| Crystal | Space group | Case | Method | Remark | Result |
|---|---|---|---|---|---|
| zirconium(IV) telluride (ZrTe$_2$) | R$\bar{3}$m, #166 | sheet, 1 ML | rVV10 | - | average DOS within approximately ±0.2 eV of the Fermi level 0.324 states/eV per atom |
| AlY$_3$Se$_2$ | Immm, #71 | (001) surface plane, 19.0 Å thick | HSE12s | - | average DOS within approximately ±0.2 eV of the Fermi level 0.205 states/eV per atom |
| V$_4$SiSb$_2$ | I4/mcm, #140 | (101) surface plane, 10.5 Å thick | DFT (r2SCAN) | - | average DOS within approximately ±0.2 eV of the Fermi level 0.817 states/eV per atom |
| MnGaSi | I4/mmm | (110) surface, 8.3 Å film | DFT (r2SCAN) | doubtful | average DOS within approximately ±0.2 eV of the Fermi level 0.376 states/eV per atom; spin polarization near the Fermi level 1.96 %; largest single-site spin moment (m$_{max}$) 3.263 μ_B |
| CrFeYSi$_2$ | I$\bar{4}$m2, #119 | (100) surface plane, 5.8 Å thick | DFT (r2SCAN) | - | average DOS within approximately ±0.2 eV of the Fermi level 0.622 states/eV per atom; spin polarization near the Fermi level 6.49 %; largest single-site spin moment (m$_{max}$) 3.285 μ_B |
| Sn$_7$In$_2$ | P$\bar{3}$1m, #162 | - | MVS | - | average DOS within approximately ±0.2 eV of the Fermi level 0.470 states/eV per atom |
| Rh$_3$Hf$_2$Y | P4/mmm, #123 | - | HISS | - | average DOS within approximately ±0.2 eV of the Fermi level 0.429 states/eV per atom |
| SnLa$_2$Se$_5$ | - | (100) film, ca. 12 Å thick, in the ordered crystal's own setting | TM | - | average DOS within approximately ±0.2 eV of the Fermi level 0.120 states/eV per atom |